{"formula": "the first intermediate in the aqueous cleavage of the Si-O bond of SiF3-OSi(OH)3 (a cluster model of SiO2) by HF", "case": "6 further explicit waters, etchant at 1 mol/L, associative path; at this point: adduct", "xc": "B3LYP-D4/C-PCM", "silicon–oxygen separation along the bond to the leaving group [Å]": 1.647}
{"formula": "gas-phase protolysis SiH3N(CH3)2 + CH3CH(CH3)OH → SiH2(N(CH3)2)(OCH(CH3)2) + H2", "xc": "ωB97X-D3(BJ)", "Si-O bond length in the first product (bond formed by the reaction) [Å]": 1.65, "Mayer bond order of the new Si-O bond in the first product": 1.14, "Si Hirshfeld charge (first product) [e]": 0.40, "d(H–H) of the new bond in the second product [Å]": 0.76, "Mayer BO (new H-H bond, product 2)": 1.00}
{"formula": "third transition state in the aqueous cleavage of the Si-O bond of Si(OH)2F-OH by F⁻ with NH4⁺", "case": "3 further explicit waters, etchant at 1 mol/L, its parts already together, associative path; at this point: Si-O breaks and H transfer", "xc": "B3LYP-D4/C-PCM", "silicon–oxygen separation along the bond to the leaving group [Å]": 2.227, "imaginary-mode frequency ν_i (magnitude) [cm^-1]": 168}
{"formula": "the first transition state in the aqueous cleavage of the Si-O bond of Si(OSiH3)F2-OSiH3 (a cluster model of SiO2) by H3PO4", "case": "1 further explicit water, etchant at 1 mol/L, associative path; at this point: Si-O forms", "xc": "B3LYP-D4/C-PCM", "silicon–oxygen separation along the bond to the leaving group [Å]": 1.625, "imaginary-mode frequency ν_i (magnitude) [cm^-1]": 125, "forming Si–O bond distance [Å]": 2.240, "∠(forming bond, bond to LG) [degrees]": 83}
{"formula": "third intermediate in the aqueous cleavage of the Si-O bond of Si(OSi(OH)3)F2-OSi(OH)3 (a cluster model of SiO2) by water (helped by H3PO4)", "case": "3 further explicit waters, etchant at 1 mol/L, associative path; at this point: adduct", "xc": "B3LYP-D4/C-PCM", "silicon–oxygen separation along the bond to the leaving group [Å]": 1.934}
{"formula": "TS2 (Si–O hydrolysis assisted by H3PO4, SiO2 model cluster SiF3-OSi(OSiH3)3, aqueous phase)", "case": "3 further explicit waters, etchant at 1 mol/L, associative path; at this point: H transfer", "xc": "B3LYP-D4/C-PCM", "silicon–oxygen separation along the bond to the leaving group [Å]": 1.648, "imaginary-mode frequency ν_i (magnitude) [cm^-1]": 312}
{"formula": "the product complex of the gas-phase reaction MoO2(acac)2 + SiH(NH2)3 → MoH(O)2(acac) + Si(NH2)3(OC(CH3)(CHC(O)(CH3)))", "case": "singlet; second reactant: a molecular model of a hydride on nitride; surface modeled: silicon nitride; acac: acetylacetonate", "xc": "ωB97X-D3(BJ)", "r_Si–O (bond formed during the reaction) [Å]": 1.73, "Mayer bond order (MBO) of the Si–O bond created during the reaction": 1.39}
{"formula": "second reaction intermediate (IM2) in the aqueous-phase Si–O scission of the SiO2 model cluster Si(OH)3-OSi(OSiH3)3 by H3PO4", "case": "3 further explicit waters, etchant at 1 mol/L, associative path; at this point: adduct", "xc": "B3LYP-D4/C-PCM", "silicon–oxygen separation along the bond to the leaving group [Å]": 1.975}